Calculated properties

At the r2SCAN's harmonic phonons level, CsYCdSe3 (Cmcm) shows a band-gap ZPR (fixed lattice, r2SCAN phonons) of -118 meV and a fixed-cell band-gap renormalisation at room temperature using r2SCAN phonons of -265 meV.

At the r2SCAN's harmonic phonons level, Zn₃MgTe₄ (I4̄2m) shows a band-gap ZPR (fixed lattice, r2SCAN phonons) of -49 meV and a fixed-cell band-gap renormalisation at room temperature using r2SCAN phonons of -144 meV.